DFT results

bilayer of α-In2Se3-type Al2Te3 (fourfold side up) on α-In2Se3-type Al2Te3 (fourfold side down) midway between AbBcA BcAaB and AbBcA CaBbC stacking, stacking written from the bottom layer up, anion sites capitalized / r²SCAN+rVV10 (remark: not checked against measurements) / energy relative to AbBcA BcAaB stacking: 23.05 meV per unit cell / interlayer spacing between the facing atomic planes: 3.672 Å
a bilayer of α-In2Se3-type Al2Se3 (fourfold side up) on α-In2Se3-type Al2Se3 (fourfold side down) midway between AbBcA BcAaB and AbBcA CaBbC stacking, sites lettered from the bottom, anions in capitals / r²SCAN+rVV10 (remark: not checked against measurements) / energy relative to AbBcA BcAaB stacking: 16.64 meV per unit cell / interlayer spacing between the facing atomic planes: 3.446 Å